Compound; Symmetry; Case; Functional; Remark; Result
InGaZnO₄; P2/m; Ga vacancy complexed with a W atom occupying an In lattice site, with an ordered cation distribution, In sublattice site surrounded by 6 O at 2.19 Å on average, net spin moment 1 μB when the charge is +1 and 0 μB when it is 0, in a metastable geometry when it is +1; DD-r²SCAN; "the same atoms are lower as another defect; such barriers missed their lab check, and real ones can be far lower"; "classical capture barrier from the configuration-coordinate curves (electron capture at charge +1) 0.26 eV; Marcus capture barrier (electron capture at charge +1) 0.39 eV; Marcus capture barrier (hole capture at charge 0) 0.03 eV"
H abstraction from the hfac ligand, Ir(hfac)(CO)₂* → Ir(CF₃C(O)CC(CF₃)O)(CO)₂* + H*, on Zn-covered Ir(111) (15.5 nm⁻²); -; 1.61 nm² cell, hfac: hexafluoroacetylacetonate; r²SCAN+rVV10//rev-vdW-DF2; the same calculation in rev-vdW-DF2 missed its lab check on clean surfaces' barriers; "activation barrier from the adsorbed reactant 2.28 eV; energy of the transition state relative to the gas-phase reactant 0.58 eV"
HfC; Fm3̄m; Re hopping between interstitial positions; PBEsol on r²SCAN geometries; not checked against measurements; "migration barrier (in all three dimensions) 0.49 eV; solution energy at the highest saddle (against bulk Re) 10.63 eV"
Si/Ti-terminated TiSi(210) with one Ti atom 0.4 Å below the surface replaced by Ni; -; axes labelled so that b < c < a; RPBE on rescaled rev-vdW-DF2 geometries; the same calculation in rev-vdW-DF2 missed its lab check on pure metals; "substitution energy (Ni taken from ferromagnetic solid Ni, Ti returned to solid Ti) 0.80 eV; segregation energy (from the like site 5.1 Å deep, negative if this site is favored) -1.25 eV"
bare Au(111); -; ordered monolayer of the carboxylic acid C12H25NO2 (R-COOH → RCOO* + ½ H2, R = 11-aminoundecyl), 3.92 molecules per nm², 2 per cell; optB88-vdW on rev-vdW-DF2 geometries; "this kind of calculation missed its lab check; such changes were mostly too negative; noisy by about 0.05 eV; without the herringbone reconstruction"; change in work function on coating -0.35 eV
diamond(111), with one H on each top C atom, after adsorbing 4.6 H per nm²; -; removal of one surface atom as CH2(g), A = 0.88 nm² per surface cell; RPBE//r²SCAN+rVV10; "not checked against measurements; a rebuilt layer, which a real surface needn't reach; an upper bound"; removal energy (at the easiest site found, with any ligands taken from the surface) 4.81 eV
clean (110) surface of molybdenum; -; "band of the bend of CH bonded to two C and Mo (mixed with the bend of CH bonded to two C and two Mo; C-C stretch of CH bonded to two C and Mo; the 4th highest in wavenumber of 6 such; one mode per cell) at the reacting site after the step aniline → NHPh* + H* (aniline dissociates at a bond to H), A_cell = 1.1 nm²"; r²SCAN+rVV10; the product may have lower forms; share of the named motion in the band 41 %
HfN; Fm3̄m; vacancy-assisted Bi migration, replacing hafnium, with a hafnium-site vacancy as its partner; r2SCAN meta-GGA; "not checked against measurements; activation energies built on it missed their lab check"; "migration barrier (in all three dimensions) 4.35 eV; top of the highest hop in which the guest moves (above the lowest guest-vacancy pair) 1.68 eV"
Al; Fm3̄m; A-step kink (close-packed edge, square microfacet) on (111) terraces, using the kinked (9 7 13) surface without reconstruction, kink separation 7.1 Å, terraces of width 9.5 Å; GGA-PBEsol; "the same calculation in r2SCAN+rVV10 missed its lab check; not converged with the slab's thickness or the k-mesh"; "kink formation energy 81 meV; mean distance between thermal kinks (estimated at 25 °C for independent kinks) 3.6 nm; mean distance between thermal kinks (estimated at 200 °C for independent kinks) 1.3 nm; mean distance between thermal kinks (estimated at 400 °C for independent kinks) 0.86 nm"
bixbyite In₂O₃; Ia3̄; F in an interstitial position complexed with a Mo atom occupying an In lattice site, charge 0, spin 1, on the In site with 6 O at a mean 2.19 Å, about C1 symmetry, nucleus: In with 6 O at 2.17 to 2.22 Å, 3.39 Å from the atom with the most spin; HSE06 hybrid DFT; the isotropic part lacks core polarization; "isotropic ¹¹⁵In hyperfine coupling a 106 MHz; axial ¹¹⁵In hyperfine coupling b (A∥ = a + 2b) 1.53 MHz"
β-ZrF4(100) with one added ZrF4 unit; -; added Zr atom (originally bonded to 6 F) carrying 1 en (en = ethylenediamine), 1.54 nm² cell; r²SCAN+rVV10; -; "Bader charge of the Zr atom 2.80 e; total Bader charge of the ligands 0.29 e; outward displacement of the Zr atom 0.00 Å; length of the Zr atom's shortest bond to the surface 2.00 Å; number of the Zr atom's remaining bonds to the surface 4"
a-InZnO (In:Zn = 1:5); -; "hydroxyl's O at interstitial H (charge -1; with two electrons trapped on metals)"; HSE06 ΔSCF on r²SCAN geometries; "a learned potential made the glass; most sites may ionize in a larger cell; some sites include a lasting rearrangement of the glass; most sites are probably less stable than at charge +1"; scatter (1σ) of the core-level O 1s binding-energy shift (over 24 sites) 0.51 eV
4H-SiC; -; vanadium atom occupying a Si lattice site complexed with a Mg atom occupying a Si lattice site, 4H, charge 0, S = 1/2, hexagonal and quasi-cubic Si sites, approx. C1 symmetry; HSE06 hybrid DFT; -; "net spin on all the C atoms 0.93 electrons; net spin on all the Mg atoms 0.05 electrons; net spin on all the Si atoms 0.02 electrons; net spin on all the V atoms 0.00 electrons"
a parallel bilayer of CdI2-type ZnBr2 on SnS2 in AbC AbC stacking; -; sites lettered from the bottom, anions in capitals, strained to a common lattice; HSE06 on r²SCAN+rVV10 geometries; not checked against measurements; "valence band maximum relative to the vacuum above (at 0.32 of the way from Γ to M) -7.384 eV; share of the valence band maximum on layer 1 from the bottom 98 %; share of the valence band maximum on layer 2 from the bottom 2 %; conduction band minimum relative to the vacuum above (at M) -4.896 eV; share of the conduction band minimum on layer 1 from the bottom 99 %; share of the conduction band minimum on layer 2 from the bottom 1 %"
hydrogen at an interstitial site near the junction of monoclinic-phase HfO₂(001) and amorphous SiO₂; -; 0.2 Å from interface 2 in a-SiO₂, bonded to 1 O for q = +2 and to 1 Hf + 1 Si for q = -1; HISS; "one site in one model; includes a wider rearrangement of the stack; its rebonding leaves an atom further out short of a bond; the H stays a proton, with its electrons on the stack's own atoms; the same calculation in HSE06 missed its lab check"; "effective correlation energy U (charge +1) 5.25 eV; effective correlation energy U (charge 0) -1.05 eV"
GaF₃(011̄2) with one added GaF₃ unit; -; reaction Ga* + F* + SiI4(g) → GaI* + SiFI3(g) at the added Ga atom (originally bonded to 6 F), A = 2.01 nm² per surface cell; r²SCAN+rVV10; not checked against measurements; reaction energy of the ligand's uptake -1.05 eV
cubic Y₂O₃; -; Co atom occupying an Y lattice site, Y site with 6 O ligands, mean bond length 2.28 Å, net spin moment 3 μB when the charge is +1 and 4 μB when it is 0, metastable geometry at charge +1; r2SCAN meta-GGA; the same atoms are lower as another defect; "mass-weighted displacement ΔQ between the charge states (+1/0) 2.93 amu^½ Å; largest displacement of an atom between the charge states (+1/0) 0.36 Å"
gaseous ScO(OH); -; name: hydroxooxoscandium; binary-encounter-Bethe (BEB) theory on G0W0 levels//ωB97X-D3(BJ); not checked against measurements; "electron-impact ionization rate coefficient (Maxwellian electrons, kT = 2 eV) 3.4e-16 m³/s; electron-impact ionization rate coefficient (Maxwellian electrons, kT = 3 eV) 2.5e-15 m³/s; electron-impact ionization rate coefficient (Maxwellian electrons, kT = 5 eV) 1.4e-14 m³/s; electron-impact ionization rate coefficient (Maxwellian electrons, kT = 10 eV) 6.4e-14 m³/s"
ferroelectric o-phase (Pca21) Hf₀.₅Zr₀.₅O₂ (001) layer between two grounded Ta-terminated TaN (111) contacts; -; 8 cation planes thick, ordered alloy, rock-salt TaN strained to fit the film, abrupt single-domain model, polarization counted from cubic fluorite, with 1/2 O removed and 1/2 N added for each outermost cation at its top interface, polarized away from the top interface, at the interface that the polarization points away from; r²SCAN+rVV10; "not checked against measurements; an electrode reconstructed"; greatest height of the film's O beyond its outermost cations 1.68 Å
gas-phase addition pathway from VOCl₃ + SiH₂Cl₂ to V(SiH₂ClO)Cl₄; -; -; ωB97M-V//ωB97X-D3(BJ); not checked against measurements; activation enthalpy at 298 K (from separated reactants, singlet path) 123.7 kJ/mol
aqueous HfF₃-OHf(OH)₃ + HCl reaction (Hf–O cleavage, HfO₂ cluster model); -; via initial addition of the incoming ligand to the metal, 1 M etchant as a preformed complex, 3 added explicit waters; ωB97M-V/SMD//B3LYP-D4; "this method missed its lab check; the metal has fewer neighbors than in many solids, so may react far more easily than its film; the metal may hold too few waters; ωB97M-V's barriers on metals are below measured ones; forms with a further bridge, which can be much lower, were left out"; "Gibbs energy barrier at 25 °C (largest rise from the reactants or any minimum reached first) 65.8 kJ/mol; log10 of the Eyring rate per bond in s⁻¹ (25 °C, 1 mol/L of preassociated etchant) 1.3"
Cl-terminated Ge(100)-(2×1), one Cl per dimer atom, after substituting F for 1.6 Cl per nm²; -; removal of one surface atom as GeF(g), A = 1.28 nm² per surface cell; r²SCAN+rVV10; "not checked against measurements; an upper bound"; removal energy (at the easiest site found, with any ligands taken from the surface) 4.52 eV
InP; F4̄3m; P primary knock-on atom (PKA), one simulation of a primary knock-on atom with 4 bonds to indium, 0 K cell of 144 atoms, launched with 10.9 eV roughly 3° off [100] and 52° from head-on toward a bonded neighbor, launch line passing 1.9 Å from the indium atom 4.5 Å ahead; r²SCAN molecular dynamics; -; "number of vacant In sites left 0.00; number of vacant P sites left 1; number of atoms left out of place (interstitial, shifted or on another element's site) 2; number of atoms that took a like atom's site 0.00; final distance of the struck atom from its site 6.5 Å"
amorphous In-Ga-Zn oxide (In:Ga:Zn = 2:1:2); -; "O atom (bonded to 2 In and 1 Ga; 3.43 Å from the defect) at an O vacancy holding one H (charge +1; as H on metal; the missing O was bonded to 2 In and 1 Zn; nearest metals In at 2.1 Å, Zn at 2.5 Å, Zn at 2.6 Å, In at 2.7 Å and Zn at 3.2 Å)"; r2SCAN meta-GGA; "such values missed their lab check; a learned potential made the glass"; "quadrupole coupling C_Q of ¹⁷O 5.24 MHz; field-gradient asymmetry η 0.43"
H-decorated Si dangling-bond defect (two Si-Si back bonds, one Si-O back bond) close to the Si(001)-HfSiO₄ interface; -; interface 1 (HfSiO₄ on the upper Si(001) face), 0.7 Å into the Si; r2SCAN meta-GGA; "one site in one model; shallow levels aren't counted; a lower structure may be missing"; stable charge across the gap of Si 0.00 e
4H-SiC (space group P6₃mc) in which O replaces 6.25% of the Si atoms (3.0×10²¹ cm⁻³); -; ordered array of neutral impurities on quasi-cubic (k) sites, 4 nearest-neighbor C, pure host's r2SCAN lattice, local symmetry C1h, spin-orbit coupling neglected; TASK on r²SCAN geometries; "not checked against measurements; the structure may be peculiar to so small a cell; another form is close in energy, and other methods may prefer it; the valence band edge is ill-defined"; "shift on doping of the fourth-lowest level into which the valence band edge splits 0.524 eV; spectral weight of the fourth-lowest level into which the valence band edge splits 25 %"
initially bare α-Al2O3(1-102), after replacing 6.6 O per nm² by 2 Cl each; -; reaction O(surface) + 2 HCl(g) → 2 Cl(surface) + H2O(g), 1.22 nm² cell; rev-vdW-DF2//r²SCAN+rVV10; "not checked against measurements; a rebuilt layer, which a real surface needn't reach"; "mean reaction energy (from zero up to this coverage) -0.58 eV; mean reaction energy (from 4.1 per nm² up to this coverage) 0.25 eV"
β-Si₃N₄(0001) (6.0 NH₂/nm², 6.0 NH/nm²); -; "C atom (in a molecule with no bond to the surface; bonded to 2 H, C and Si) of intact adsorbed (3-aminopropyl)triethoxysilane, surface coverage 0.67 nm⁻²"; r²SCAN+rVV10; -; "bond length C-H 1.10 Å; bond length C-C 1.53 Å; bond length C-Si 1.85 Å; height above the adsorbate-free surface's top heavy atom 2.9 Å"
near-interfacial V_O in an amorphous Y₂O₃/SiO₂ bilayer, both layers amorphous; -; d = 3.7 Å from interface 1 into a-Y₂O₃, local coordination 3 × Y; TASK; "one site in one model; a lower structure may be missing; the same calculation in HSE06 missed its lab check"; transition level above valence band of amorphous Y2O3 (+2/+1) 3.76 eV
(112̄0) facet of α-AlF₃; -; ligand transfer F* + SiCl2(CH3)2 → Cl* + SiFCl(CH3)2, which hands Cl to a top Al atom (originally bonded to 5 F), A = 1.39 nm² per surface cell; r²SCAN+rVV10; not checked against measurements; "energy of the most strongly bound state found (relative to the separated reactants) -1.55 eV; reaction energy (from the most strongly bound state found to the separated products) 1.35 eV"
θ-TaN(0001), with a full layer of NH in the places of the next N; -; "reaction N-Ta(NMe2)4* + N → N-Ta(NMe2)3(NMeCH2)* + NH (hydrogen abstraction by a radical; following N-H* + Ta(NMe2)5 → N-Ta(NMe2)4* + HNMe2; the grafted Ta is bonded to one N of the surface), 0.89 nm² cell"; r²SCAN+rVV10; -; zero-point correction to the activation barrier (from the adsorbed state) -0.18 eV
(V_O + H) complex near the SiO₂/Si₀.₇₅Ge₀.₂₅(001) interface with Si₀.₇₅Ge₀.₂₅ coherently strained to Si; -; at a depth of 0.3 Å in the Si₀.₇₅Ge₀.₂₅ from interface 1; TASK; "one site in one model; shallow levels aren't counted"; "stable charge with the Fermi level at the VBM of Si0.75Ge0.25 1 e; stable charge with the Fermi level at the CBM of Si0.75Ge0.25 -1 e"